First-principles data

| Compound | Case | Theory | Remark | Transition-state energy relative to that on the clean surface, both referenced to the gas phase [eV] |
|---|---|---|---|---|
| H<sub>2</sub>* → 2 H* on (CH<sub>3</sub>)<sub>3</sub>CN-precovered Mo(110) (1.7 (CH<sub>3</sub>)<sub>3</sub>CN/nm²) | in-plane cell area 1.75 nm² | RPBE//rev-vdW-DF2 | the clean surface's cell may differ in width | 0.05 |
| RuO<sub>4</sub>(ads) → RuO<sub>3</sub>(ads) + O(ads) on Ru(0001) at a CO precoverage of 5.9 nm⁻² | in-plane cell area 1.02 nm² | r²SCAN+rVV10//rev-vdW-DF2 | the same calculation in rev-vdW-DF2 missed its lab check on clean surfaces' barriers; the clean surface's value is doubtful | 0.61 |
| the reaction Rh(CH2CHCH)(CO)2* → Rh(CO)2* + CH2CHCH* on Rh(111) precovered with 9.9 O per nm² | 1.01 nm² cell | r²SCAN+rVV10//rev-vdW-DF2 | the same calculation in rev-vdW-DF2 missed its lab check on clean surfaces' barriers; the layer rearranges into a higher form than its reference, and a lower one may exist; the search may have missed a lower arrangement of the layer; the slab's lower magnetic state isn't used; it binds differently on the clean surface; the clean surface's value is doubtful | 3.47 |